{"compound": "Au₄Mo", "space_group": "C2/m", "system": "+2% biaxial strain in the (010) plane", "method": "r2SCAN+SOC", "magnetic moment [μB/atom]": 0.00}
{"compound": "CoFeSi", "space_group": "P3m1", "system": "+2% biaxial strain in the (11-20) plane", "method": "r2SCAN", "magnetic moment [μB/atom]": 1.00}
{"compound": "Ag₃Ni₅", "space_group": "Fmmm", "system": "-3.6% uniaxial strain along [100]", "method": "TM", "magnetic moment [μB/atom]": 0.30}
{"compound": "BaIrO₆Si", "space_group": "P312", "system": "+6.75% shear strain between [0001] and [11-20]", "method": "r2SCAN+rVV10", "magnetic moment [μB/atom]": 0.33}
{"compound": "Ca₄Co₃Ir₃Pb₂", "space_group": "R3̄m", "system": "+1% biaxial strain in the (0001) plane", "method": "vdW-DF", "magnetic moment [μB/atom]": 0.31}
{"compound": "Cu₄FeNi₃", "space_group": "I4/mmm", "system": "at 15 GPa", "method": "HSE06", "magnetic moment [μB/atom]": 0.57}
{"compound": "Li3ReH6", "space_group": "Fm-3m", "method": "SCAN", "magnetic moment [μB/atom]": 0.20}
{"compound": "CrF₆Ni", "space_group": "R3̄", "system": "-3% biaxial strain in the (0001) plane", "method": "r2SCAN+rVV10", "magnetic moment [μB/atom]": 0.00}